DFT results

At the r²SCAN level, a Ga atom (bonded to 4 O; 2.90 Å from the defect) at an O vacancy with one H 2.9 Å away (charge -1; as H on metal; the missing O was bonded to 1 In and 2 Ga; the metals nearest to the vacant site are Ga at 1.4 Å, Ga at 1.6 Å, In at 2.2 Å, Ga at 2.8 Å and Ga at 3.5 Å) in In-Ga-Zn oxide (amorphous, 2:3:1 metal atomic ratio) (remark: such values missed their lab check; a learned potential made the glass; metals trap two of the electrons, and in HSE06 such forms are almost never as stable as charge +1) shows a nuclear quadrupole coupling constant C_Q of ⁷¹Ga of -17.8 MHz and an electric field gradient asymmetry parameter of 0.77.

At the r²SCAN level, a Ga atom (neighbours O at 1.88, 1.94, 1.99, 2.14 and 2.19 Å; H at 1.73 Å; nearest metal In at 2.89 Å; 1.73 Å from the defect) at interstitial H (charge -1; as H on metal; nearest metals Ga at 1.7 Å, Ga at 1.9 Å, Ga at 2.8 Å, Ga at 2.9 Å and In at 3.3 Å) in In-Ga-Zn oxide (amorphous, 3:2:1 metal atomic ratio) (remark: such values missed their lab check; a learned potential made the glass; usually not the lowest form at this charge) shows a nuclear quadrupole coupling constant C_Q of ⁷¹Ga of -20.4 MHz and an electric field gradient asymmetry parameter of 0.41.

At the LAK on r2SCAN geometries level, a Ga atom (with a share of the trapped electrons; neighbours O at 1.83, 1.86 and 1.87 Å; nearest metal In at 2.75 Å; 1.43 Å from the defect) at an O vacancy with one H 4.0 Å away (charge -1; as H on metal; the missing O was bonded to 1 In, 1 Ga and 1 Zn; the metals nearest to the vacant site are Ga at 1.4 Å, In at 1.7 Å, Zn at 2.2 Å, Zn at 3.3 Å and In at 3.5 Å) in amorphous InGaZnO4 (remark: such values missed their lab check; a learned potential made the glass; metals trap two of the electrons, and in HSE06 such forms are almost never as stable as charge +1) shows a nuclear quadrupole coupling constant C_Q of ⁷¹Ga of -11.0 MHz and an electric field gradient asymmetry parameter of 0.22.

According to HSE06 on r2SCAN geometries, a Ga atom (bonded to 4 O at 1.84 to 1.86 Å) (the higher in coupling of 2 such) in a-Ga-Zn-O (cation ratio Ga:Zn = 2:1) (defect-free, quenched sample 3) (remark: such values missed their lab check; a learned potential made the glass) has a nuclear quadrupole coupling constant C_Q of ⁷¹Ga of 8.2 MHz.

According to HSE06 on r2SCAN geometries, a Ga atom (bonded to 4 O; 3.05 Å from the defect) at an O vacancy holding one H (charge -1; as H on metal; the missing O was bonded to 2 Ga and 1 Zn; nearest metals Ga at 1.5 Å, Ga at 1.7 Å, Zn at 2.3 Å, Ga at 3.2 Å and Ga at 3.3 Å) in In-Ga-Zn oxide (amorphous, 1:3:2 metal atomic ratio) (remark: such values missed their lab check; a learned potential made the glass; metals trap two of the electrons, and in HSE06 such forms are almost never as stable as charge +1) has a nuclear quadrupole coupling constant C_Q of ⁷¹Ga of -20.8 MHz.

At the LAK on r2SCAN geometries level, a Ga atom (bonded to 5 O; 3.61 Å from the defect) at interstitial H (charge -1; as a hydroxyl; nearest metals Ga at 2.4 Å, In at 2.7 Å, In at 2.8 Å, Ga at 2.8 Å and In at 3.0 Å) in a-In-Ga-O (cation ratio In:Ga = 2:1) (remark: such values missed their lab check; a learned potential made the glass; it may ionize in a larger cell; metals trap two of the electrons, and in HSE06 such forms are almost never as stable as charge +1; the sign means little, as η is near 1) shows a nuclear quadrupole coupling constant C_Q of ⁷¹Ga of 13.6 MHz.

At the r²SCAN level, a Ga atom (bonded to 4 O; 2.46 Å from the defect) at an O vacancy holding two H (charge +2; as one H on metal and a hydroxyl; the missing O was bonded to 1 In and 2 Ga; nearest metals Ga at 1.8 Å, Ga at 1.9 Å, In at 2.5 Å, Ga at 3.2 Å and Ga at 3.6 Å) in amorphous In-Ga oxide (In:Ga = 1:5) (remark: such values missed their lab check; a learned potential made the glass; the sign means little, as η is near 1) shows a nuclear quadrupole coupling constant C_Q of ⁷¹Ga of -15.8 MHz and an electric field gradient asymmetry parameter of 0.93.

At the r²SCAN level, a Ga atom (bonded to 4 O; 3.87 Å from the defect) at an O vacancy (charge 0; the missing O was bonded to 3 Ga; nearest metals Ga at 1.5 Å, Ga at 1.6 Å, Ga at 2.8 Å, Ga at 3.1 Å and Ga at 3.7 Å) in a-Ga-Zn-O (cation ratio Ga:Zn = 5:1) (remark: such values missed their lab check; a learned potential made the glass) shows a nuclear quadrupole coupling constant C_Q of ⁷¹Ga of -34.2 MHz and an electric field gradient asymmetry parameter of 0.28.

According to r²SCAN, a Ga atom (bonded to 4 O; 2.76 Å from the defect) at an O vacancy (charge +2; the missing O was bonded to 2 Ga and 1 Zn; nearest metals Ga at 2.1 Å, Ga at 2.4 Å, Ga at 2.8 Å, Ga at 3.0 Å and Zn at 3.2 Å) in amorphous In-Ga-Zn oxide (In:Ga:Zn = 1:4:1) (remark: such values missed their lab check; a learned potential made the glass) has a nuclear quadrupole coupling constant C_Q of ⁷¹Ga of 13.7 MHz and an electric field gradient asymmetry parameter of 0.09.

According to r²SCAN, a Ga atom (with a share of the trapped electrons; neighbours O at 1.89, 1.92 and 1.98 Å; nearest metal Ga at 2.50 Å; 4.75 Å from the defect) at interstitial H (charge -1; as a hydroxyl; nearest metals Ga at 2.4 Å, Ga at 2.4 Å, Ga at 2.9 Å, Ga at 3.3 Å and Ga at 3.4 Å) in am-Ga2O3 (remark: such values missed their lab check; a learned potential made the glass; metals trap two of the electrons; includes a lasting rearrangement of the glass) has a nuclear quadrupole coupling constant C_Q of ⁷¹Ga of -32.9 MHz and an electric field gradient asymmetry parameter of 0.40.

According to r²SCAN, a Ga atom (bonded to 5 O at 1.84 to 2.22 Å) in a-In-Ga-O (cation ratio In:Ga = 1:2) (defect-free, quenched sample 5) (remark: such values missed their lab check; a learned potential made the glass) has a nuclear quadrupole coupling constant C_Q of ⁷¹Ga of -19.0 MHz and an electric field gradient asymmetry parameter of 0.48.

At the HSE06 on r2SCAN geometries level, a Ga atom (bonded to 4 O; 3.98 Å from the defect) at interstitial H (charge -1; as H on metal; nearest metals Ga at 1.5 Å, Zn at 2.1 Å, Ga at 2.7 Å, Zn at 2.9 Å and Ga at 3.1 Å) in a-Ga-Zn-O (cation ratio Ga:Zn = 1:1) (remark: such values missed their lab check; a learned potential made the glass; usually not the lowest form at this charge) shows a nuclear quadrupole coupling constant C_Q of ⁷¹Ga of 11.2 MHz.